| Crystal | Space group | System | Theory | Remark | Result |
|---|---|---|---|---|---|
| FeCuIr4Se8 | F-43m | - | DFT (PBE) | not the ground state | density of states within about 0.4 eV of the Fermi level 0.487 states/eV per atom; spin polarisation near the Fermi level -15.24 %; largest spin moment on one atom 2.994 μB |
| Al4CuRu | #166 | neutral ruthenium vacancy, supercell of 24 atoms | DFT (r2SCAN) | - | density of states within about 0.4 eV of the Fermi level 0.371 states/eV per atom |